First-principles data

crystal & space group & case & functional & remark & result \\
\hline
orthorhombic zinc zirconium germanide (Zn2ZrGe2) & Cmcm & - & r2SCAN+SOC & doubtful: it includes the strain energy of another functional's geometry & heat of formation -0.4 eV atom⁻¹ \\
trigonal AlGeO3 & P-31m & - & r2SCAN & - & K0 147 GPa \\
monoclinic cesium rhodium oxide (Cs4RhO4) & C2/m & - & mBEEF & - & net magnetic moment μ 0.3 μB per atom \\
cubic calcium manganese fluoride (CaMnF6) & Fm-3m & - & MS-B86bl & doubtful: it includes the strain energy of another functional's geometry & heat of formation -2.9 eV atom⁻¹ \\
rhombohedral Al2B2P3Sb & R3m & - & LDA & - & directional harmonic mean hole mass ⟨1/mh*⟩⁻¹ 0.302 m₀ \\
Hf2ZrIrN & Cmcm & Pb substituting for Ir, 1 in 6 & r2SCAN+SOC & - & electronic DOS in a window of about ±0.4 eV centered on the Fermi energy 0.500 states/eV per atom \\
cubic CaYPt2 intermetallic & Fm-3m & - & HSE06 & - & electronic DOS in a window of about ±0.4 eV centered on the Fermi energy 0.376 states/eV per atom \\
HfZr2MoC4 & R3m & neutral Hf vacancy, 32-atom cell & r2SCAN & - & average outward breathing displacement of the defect's nearest neighbours 0.042 angstrom \\